[PBEsol] FeMn2Ni3 in Pmmm, -2% axial strain in the [100] direction: density of states within about 0.2 eV of the Fermi level = 1.242 states/eV per atom, spin polarisation near the Fermi level = 28.64 %, largest spin moment on one atom = 2.304 μB